ZrZn₂ [P6₃/mmc, no. 194] was studied in DFT-r2SCAN, where its density of states within about 0.2 eV of the Fermi level equals 0.311 states/eV per atom, its Drude plasma energy (mean over directions) equals 3.202 eV, its Drude plasma energy (in the basal plane) equals 3.310 eV, its Drude plasma energy (along c) equals 2.974 eV, its resistivity times mean free path, ρλ (mean over directions) equals 23.33 10⁻¹⁶ Ω m² and its resistivity times mean free path, ρλ (in the basal plane) equals 21.19 10⁻¹⁶ Ω m². Within Stillinger-Weber (force field), Cd₂HgSeTe₂ [Cm, no. 8] is found to have a shear modulus (Hill average) of 20.36 GPa, a Young's modulus (Hill average) of 53.18 GPa, a Poisson's ratio (Hill average) of 0.306, a longitudinal speed of sound in a polycrystal of 3.316 km/s, a transverse speed of sound in a polycrystal of 1.753 km/s and an elastic Debye temperature of 184.3 K. Within PET-OMAD-S (machine-learned potential), Li₅AuO₂Te [P4/mmm, no. 123] is found to have a bulk modulus of 47 GPa. Within SevenNet-0 (machine-learned potential), Ni3Al [Fm-3m] is found to have a lowest optical phonon at the zone centre (negative if imaginary) of 191.7 cm⁻¹. Within DFT-PBEsol, RuAl3 [Cmcm] is found to have a phonon-limited resistivity at 300 K of 28.9 μΩ cm. Within vdW-DF-cx, Ti₂PtAl₃ [R3̄m, no. 166] is found to have a density of states within about 0.2 eV of the Fermi level of 0.964 states/eV per atom. Within DFT-r2SCAN, HgPb₂Sn₂Te₅ [Imm2, no. 44] is found to have a volume of 32.5 Å³ per atom. Li4In3Ga [P4/mmm] (on the lattice of Mg4In3Ga) was studied in DFT-HSE06, where its calculated band gap equals 0.00 eV. VIr₇ [Fm3̄m, no. 225] was studied in PBEsol+DMFT, where its calculated band gap equals 0.00 eV. Within DFT-PBEsol, Ca₆Ge₂O [Fm3̄m, no. 225] is found to have a bulk modulus of 45 GPa. Within PET-OMat-S (machine-learned potential), CoAu₂In₂ [P3m1, no. 156] is found to have a lowest optical phonon at the zone centre (negative if imaginary) of 64.10 cm⁻¹. Within GFN1-xTB (tight binding), ordered Si₀.₅Ge₀.₅ [Amm2, no. 38] (on the lattice of SiSn) is found to have a lowest optical phonon at the zone centre (negative if imaginary) of 69.91 cm⁻¹.